## Ta3Mo5 (I4mm), neutral Mo-on-Ta antisite (next to 10 Mo and 4 Ta), 32-atom cell
DFT-PBEsol results
N(E) within ~0.4 eV of EF: 0.508 states/eV per atom